When monoclinic Mg3Cd3HfO8 (C2/m) is calculated with r2SCAN, the computed band gap Eg is 1.7 eV. When tetragonal YCoNiB2 (I-4m2) is calculated with WC, the E_form is -0.6 eV atom⁻¹.